crystal & space group & functional & Ru-site bond length averaged over the 7 nearest neighbours [Å] \\
\hline
Ti$_2$IrRuSi$_4$ & Pm, no. 6 & PBEsol & 2.545 \\